{"formula": "amorphous InGaZnO_x (In/Ga/Zn molar ratio 1/2/1)", "case": "O atom (bonded to 2 Ga and 1 Zn; 3.13 Å from the defect) at an O vacancy holding two H (charge +2; as one H on metal and a hydroxyl; the missing O was bonded to 2 In, 1 Ga and 1 Zn; nearest metals Zn at 2.0 Å, In at 2.2 Å, In at 2.3 Å, Ga at 2.5 Å and In at 3.4 Å)", "xc": "r2SCAN meta-GGA", "remark": "such values missed their lab check; a learned potential made the glass", "electric quadrupole coupling constant C_Q of the O-17 nucleus [MHz]": 4.70, "ηQ": 0.67}
{"formula": "CaF2", "sg": "Fm-3m", "case": "Na on Ca's site next to O on F's site, charge +2, Cs symmetry, local vibrational mode: the highest of 2, mainly a stretch of F-O", "xc": "r2SCAN meta-GGA", "remark": "the structure may be metastable in r2SCAN; the structure changed as it relaxed", "harmonic ¹⁶O → ¹⁸O isotope shift for the defect O atom [cm^-1]": -28.0}
{"formula": "CH3OH* → CH3O* + H* on ethylbenzene-precovered Mo(321) (1.2 molecules/nm²)", "case": "1.67 nm² cell, PhEt: ethylbenzene", "xc": "rev-vdW-DF2", "d(O–H) at the transition state for the bond being cleaved [angstrom]": 1.28, "abs(ν_imag) at the TS, rigid slab [cm^-1]": 1403, "transition-state net Bader charge of the adsorbate [e]": -0.41, "ZPE(TS) − ZPE(reactant state) [eV]": -0.20}
{"formula": "a regular C-C bond with added H and OH near the interface of SiO2 on the polar faces of 4H-SiC (model 4)", "case": "1.1 Å into the 4H-SiC from interface 1, the Si face, (0001), of 4H-SiC against SiO2", "xc": "HSE06 hybrid DFT", "remark": "one site in one model; a lower structure may be missing; the defect moves or rebonds away from this site; its depth differs with its charge; this method missed its lab check", "+1/0 trap level above the valence band edge of 4H-SiC [eV]": 0.99}
{"formula": "clean Ge(100)-p(2×2) with buckled dimers", "case": "C atom (bonded to 3 H and N; one of 8 alike) of intact adsorbed Sn(NMe2)4, adsorbate coverage of 0.78 per nm²", "xc": "r2SCAN+rVV10", "remark": "at best metastable, as a reacted form is lower", "shortest C-H bond distance [angstrom]": 1.09, "d_max(C–H) [angstrom]": 1.10, "bond length d(C-N) [angstrom]": 1.45, "z − z(top heavy atom of the adsorbate-free surface) [angstrom]": 4.5}
{"formula": "hydroxylated wurtzite ZnO(0001) surface with 5.6 OH per nm² in bridge sites", "case": "surface Zn atom (bonded to 5 O; 1.2 Å below the adsorbate-free surface's top heavy atom; one of 2 alike) beside intact adsorbed iPrOH, adsorbate coverage of 0.92 per nm²", "xc": "PBEsol ΔSCF on r2SCAN+rVV10 geometries", "remark": "the slab has an unscreened polarization field; the slab's own field lowers the top's lines by roughly 0.2 eV against the substrate's; its calibration, in a metal, may not carry over; at best metastable, as a reacted form is lower; a bond of the surface opens", "Zn 2p3/2 BE (vs. E_vac of the adsorbate-free surface, one-point calibration to experiment) [eV]": 1024.04}
{"formula": "reaction C2H4* → 2 CH2* on Al-terminated D023-ZrAl3(110)", "xc": "r2SCAN+rVV10//rev-vdW-DF2", "remark": "the same calculation in rev-vdW-DF2 missed its lab check", "reaction barrier measured from the adsorbed reactant [eV]": 1.71, "ETS relative to the gas-phase reactant [eV]": 0.63}
{"formula": "a single Au adatom on bare GaAs(110)", "xc": "transition-state theory on HSE06//r2SCAN+rVV10 with r2SCAN+rVV10's prefactor", "remark": "the same calculation in r2SCAN+rVV10 missed its lab check on barriers", "jump rate per path along the easiest diffusion direction at 25 °C [s⁻¹]": 7.7e+08, "jump rate per path along the easiest diffusion direction at 100 °C [s⁻¹]": 3.4e+09, "jump rate per path along the easiest diffusion direction at 250 °C [s⁻¹]": 1.8e+10, "jump rate per path along the easiest diffusion direction at 400 °C [s⁻¹]": 4.7e+10}
{"formula": "2H-MoS2", "case": "Ta-H pair (Ta_Mo–H_i), 2H polytype, at the measured lattice, charge 0, atom: S with 2 Mo at 2.42 Å and 1 Ta at 2.43 Å, 2.4 Å from the defect", "xc": "r2SCAN ΔSCF", "remark": "such values missed their lab check, which had only other elements", "S 2p core-level shift relative to the perfect crystal [eV]": -0.21, "S 2p BE shift due to initial-state effects, relative to the perfect lattice [eV]": -0.28, "final-state relaxation contribution to the S 2p BE shift from the perfect-lattice value [eV]": 0.07}
{"formula": "reaction Ir(Me-amd)(CO)2* → Ir(CO)2* + Me-amd* on Ir(111) precovered with 11.2 Al per nm²", "case": "1.61 nm² cell, Me-amd: N,N'-dimethylacetamidinate", "xc": "harmonic transition-state theory on optB88-vdW//rev-vdW-DF2", "remark": "the same calculation in rev-vdW-DF2 missed its lab check on clean surfaces' barriers; the surface itself rearranges; an adsorbed state may be short-lived; the search may have missed a lower arrangement of the layer; may be too fast, as any rise to the separated fragments isn't counted", "log10(k1/s⁻¹), forward step, T = 200 °C": 12.1, "log10(k1/s⁻¹), forward step, T = 300 °C": 12.4, "log10(k1/s⁻¹), forward step, T = 400 °C": 12.5}
{"formula": "clean Pt(111)", "case": "C atom (in C12H9Co2O6; bonded to 4 C) of reacted dicobalt hexacarbonyl tert-butylacetylene (split into C12H9Co2O6 (on Pt) and H (on Pt)), adsorbate coverage of 0.94 per nm²", "xc": "RPBE ΔSCF on r2SCAN+rVV10 geometries", "remark": "not checked against measurements; other products may be lower", "core-level C 1s binding-energy shift (relative to C bonded to 4 C in gaseous CCTBA, after adding the adsorbate-free surface's work function) [eV]": -1.20}
{"formula": "β-Si3N4(10-10) with 4.5 NH2 and 4.5 NH per nm², after replacing 0.8 NH2 per nm² by F", "case": "1.32 nm² supercell", "xc": "RPBE//r2SCAN+rVV10", "shift of the vacuum level from the unmodified surface, relative to the potential deep in the slab [eV]": 0.21}
{"formula": "amorphous oxide of In and Zn in the atomic ratio 1:2", "case": "O atom (bonded to 2 In and 2 Zn; 2.89 Å from the defect) at an O vacancy holding one H (charge -1; as H on metal; the missing O was bonded to 2 In and 2 Zn; nearest metals Zn at 1.9 Å, In at 2.1 Å, In at 2.3 Å, Zn at 2.7 Å and Zn at 3.2 Å)", "xc": "LAK on r2SCAN geometries", "remark": "such values missed their lab check; a learned potential made the glass; it may ionize in a larger cell; metals trap two of the electrons, and in HSE06 such forms are almost never as stable as charge +1", "electric quadrupole coupling constant C_Q of the O-17 nucleus [MHz]": -1.24}
{"formula": "m-HfO2", "case": "Y-H pair (Y_Hf–H_i), net magnetization 1 μB (q = -1), 0 μB (q = -2), metastable geometry for q = -1", "xc": "DD-r2SCAN", "remark": "one charge is never the lowest (negative U); the pair isn't bound at some charges; such values missed their lab check", "vertical luminescence energy for conduction-band electron capture, initial defect charge -1 [eV]": 1.15, "optical ionization energy (vertical) for electron detrapping from charge -2 [eV]": 5.03}
{"formula": "amorphous InGaZnO_x (In/Ga/Zn molar ratio 1/3/6)", "case": "mean spectrum of 8 random O atoms, pristine, quenched model 7, 1 eV broadening, energies calibrated against the measured ZnO peak", "xc": "r2SCAN with half a core hole", "remark": "not checked against measurements; a learned potential made the glass", "O K-edge XANES peak cross-section (only peak) [Mb]": 1.11}
{"formula": "MoOCl* dissociation to MoO* + Cl* over Si-precovered, Si-terminated Mo3Si(110) (14.8 adatoms/nm²)", "case": "supercell area of 1.35 nm²", "xc": "RPBE//rev-vdW-DF2", "remark": "an adsorbed state may be short-lived; the layer has a lower arrangement that the search missed; the surface itself rearranges", "reaction barrier measured from the adsorbed reactant [eV]": 0.39}